Calculated properties

| Formula | Symmetry | Theory | Result |
|---|---|---|---|
| Sc$_{2}$Te$_{3}$ | R$\bar{3}$c | r²SCAN+rVV10 | net spin moment 0.00 μB per atom |
| MgHg$_{2}$ZnGa$_{6}$As$_{6}$Se$_{4}$ | Pm | r²SCAN+rVV10 | bulk modulus B 65 GPa |